The (110) surface of WCo2Al (P4/mmm) (5.7 Å film) was studied in LDA, where its electron work function equals 4.95 eV.
Within LDA+SOC, the (100) surface plane of monoclinic Fe$_3$Pt$_2$Ni (C2/m) (6.4 Å thin film) is found to have an electron work function of 5.47 eV.
Within PBEsol, the (11$\bar{2}$0) surface plane of hexagonal CaLaRh$_4$In$_2$ (P$\bar{6}$m2) (6.8 Å thin film) is found to have an electron work function of 3.76 eV.
The (010) surface plane of orthorhombic FeNi$_5$ (Cmmm) (10.4 Å thin film) was studied in r2SCAN, where its electron work function equals 4.70 eV.
Within r2SCAN, the (100) surface plane of tetragonal VCo$_4$Ga$_3$ (I4/mmm) (10.0 Å thin film) (remark: doubtful: the cell isn't fully relaxed) is found to have an electron work function of 4.70 eV.
Within r2SCAN+SOC, the (110) surface plane of tetragonal TiTa$_2$NbC$_4$ (P4/mmm) (4.4 Å thin film) is found to have an electron work function of 3.36 eV.
The (110) surface plane of tetragonal BSi$_2$P (I$\bar{4}$2d) (8.8 Å thin film) was studied in HSE06 (remark: doubtful: the run may have ended in a false, metastable or unconverged electronic or spin state), where its electron work function equals 4.79 eV.
The (110) surface plane of cubic ZrRuRhGa (F$\bar{4}$3m) (6.6 Å thin film) was studied in PBEsol, where its electron work function equals 4.31 eV.
The (100) surface plane of tetragonal HfGe$_2$BiO$_8$ (I$\bar{4}$m2) (6.8 Å thin film) was studied in PBEsol, where its electron work function equals 6.80 eV.
Within HSE06, the (110) surface of Pd5Sn (Cmme) (6.8 Å film) is found to have an electron work function of 4.99 eV.
The (100) surface plane of D022 VPt$_3$ (7.7 Å thin film) was studied in LDA (remark: doubtful), where its electron work function equals 5.55 eV.
Within SOGGA, the (100) surface of NiAs-type IrSn (P63/mmc) (10.0 Å film) is found to have an electron work function of 4.69 eV.
Within PBEsol, the (10$\bar{1}$0) surface plane of trigonal YScSb$_2$ (P$\bar{3}$m1) (14.5 Å thin film) is found to have an electron work function of 4.61 eV.
Within vdW-DF, the (100) surface plane of tetragonal SrCa$_2$Ga$_2$ (I4/mmm) (7.3 Å thin film) is found to have an electron work function of 1.82 eV.
Within r2SCAN-L, the (110) surface plane of cubic MgPtCuIn (F$\bar{4}$3m) (11.2 Å thin film) is found to have an electron work function of 4.14 eV.
The (100) surface of Ga5Ge (Cmmm) (11.7 Å film) was studied in PBEsol, where its electron work function equals 4.28 eV.
A (101) film of Ta3B2 (about 9 Å thick, with V for the outermost Ta) was studied in HSE06, where its electron work function equals 4.02 eV.
Within r2SCAN+rVV10, the (010) surface plane of orthorhombic Ba$_2$SrAg (Pnma) (16.6 Å thin film) is found to have an electron work function of 2.37 eV.
The (010) surface plane of orthorhombic RhPtGe$_2$ (Pmn2$_1$) (16.6 Å thin film) was studied in PBEsol, where its electron work function equals 4.81 eV.
Within HSE06, the (11$\bar{2}$0) surface plane of rhombohedral BaPdNiGa (R3m) (6.4 Å thin film) is found to have an electron work function of 2.96 eV.
The (110) surface plane of tetragonal Mg$_5$Pd$_4$Sn (P4/mmm) (6.6 Å thin film) was studied in PBEsol, where its electron work function equals 4.11 eV.
Within HSE06, the (001) surface plane of tetragonal AgIn$_4$ (I4/m) (9.8 Å thin film) (remark: doubtful: the cells may differ in a second way, such as a distortion that only some of them made, so their differences needn't come from the stated change) is found to have an electron work function of 3.95 eV.
The (110) surface plane of tetragonal Ti$_4$Nb$_3$ (I4/mmm) (4.6 Å thin film) was studied in HSE06, where its electron work function equals 4.38 eV.
Within r2SCAN, a Sb dopant on a Se site (site 5 of 6) in a sheet of ordered PtS$_{0.5}$Se$_{1.5}$ (5.56% Sb doping) (remark: doubtful) is found to have an electron work function of 5.99 eV.
The (11$\bar{2}$0) surface plane of rhombohedral InTeS$_2$ (R$\bar{3}$m) (13.2 Å thin film) was studied in r2SCAN, where its electron work function equals 4.78 eV.
Within v2-sregTM, a thin (100)-oriented layer of Ta$_4$Co$_5$ (~12 Å slab cut parallel to the {110} planes of the cubic parent structure) is found to have an electron work function of 4.08 eV.
Within HSE06, the (110) surface plane of tetragonal Ru$_2$PtNiAl$_4$ (P4mm) (8.5 Å thin film) is found to have an electron work function of 4.90 eV.
The (11$\bar{2}$0) surface plane of rhombohedral CoCu$_5$Sn$_6$ (R$\bar{3}$) (3.5 Å thin film) was studied in r2SCAN, where its electron work function equals 4.39 eV.
Within PBEsol, a (001) film of FeAs (about 9 Å thick) (remark: not the ground state; doubtful) is found to have an electron work function of 4.88 eV.
Within r2SCAN+SOC, the (11$\bar{2}$0) surface plane of trigonal Ti$_3$WAl$_2$C$_2$ (P3m1) (6.0 Å thin film) is found to have an electron work function of 3.49 eV.
A Pb dopant on a Sb site in a sheet of ScSbSe$_3$ (1/4 substitution) was studied in PBEsol (remark: doubtful), where its electron work function equals 5.77 eV.
The (110) surface plane of tetragonal HfZrCSi (P4/mmm) (10.0 Å thin film) was studied in r2SCAN, where its electron work function equals 4.58 eV.